compound	symmetry	method	remark	energy relative to the composition-weighted average of ZnInGaSe3Te and ZnInGaS3Te in their P1 forms [meV/atom]
triclinic ZnInGaSe2STe	P1	hybrid DFT (HSE06)	doubtful: it includes the strain energy of another functional's geometry	1.929